First-principles data

r2SCAN+U gives AlCuTlF<sub>6</sub> (C2, monoclinic) an other spins edge below the valence band top of 0.05 eV and an other spins edge above the conduction band bottom of 2.81 eV.
r2SCAN+U predicts that WInNaF<sub>6</sub> (P-31c, trigonal) has an other spins edge below the valence band top of 1.12 eV and an other spins edge above the conduction band bottom of 0.92 eV.
r2SCAN+U predicts that Ca8Mn5Ti3O24 (P4/mmm) has an other spins edge below the valence band top of 0.07 eV and an other spins edge above the conduction band bottom of 0.00 eV.
r2SCAN+rVV10 predicts that AmCsCl<sub>3</sub> (P4/mbm, tetragonal) has an other spins edge below the valence band top of 4.74 eV and an other spins edge above the conduction band bottom of 0.28 eV.